crystal	space group	system	method	remark	result	experiment
NiAs-type nickel bismuthide	-	-	r²SCAN	-	lattice constant a 4.122 Å; lattice constant c 5.232 Å; density 11.55 g/cm³; mean distance to the nearest neighbour 2.666 Å; shortest distance between two atoms 2.616 Å	a = 4.07, c = 5.33 Å (anti-NiAs type, 298 K)
Sc₄SeTeS₄	-	nanosheet	MACE-MPA-0 (machine-learned potential)	-	energy of mixing from Sc4SeTe5 and Sc4SeS5 as such sheets 28.07 meV/atom	-
monoclinic KTlAg₆Se₄	Cm, no. 8	-	LAK	-	formation energy -0.40 eV per atom	-
trigonal ScSnGeSbTe₅	P3m1, no. 156	-	rVV10	-	density 5.788 g/cm³; mean distance to the nearest neighbour 3.008 Å; lattice constant a 4.339 Å; lattice constant c 17.53 Å; mean distance from Ge to its 6 nearest neighbours 3.073 Å; mean distance from Sn to its 6 nearest neighbours 3.201 Å	-
monoclinic Te₈Se(100)	C2, no. 5	11.1-Å-thick slab	GGA-PBEsol	-	mean distance to the nearest neighbour 2.778 Å; distance between the film's outermost nuclei 9.404 Å; shortest distance between two atoms 2.588 Å	-
LiCuCl2	P3m1	(11-20) surface, 3.9 Å film	PET-OMAD-S (machine-learned potential)	-	surface energy 0.16 J/m²	-
MoP	P-6m2	-	GGA-PBEsol	-	density of states within about 0.2 eV of the Fermi level 0.383 states/eV per atom; mean Fermi velocity 6.318 10⁵ m/s	-
Nb2CN	P-3m1	neutral N vacancy (site 2 of 2), 48-atom cell, from the pure elements	GGA-PBE	doubtful: it includes the strain energy of another functional's geometry	formation energy 2.74 eV	-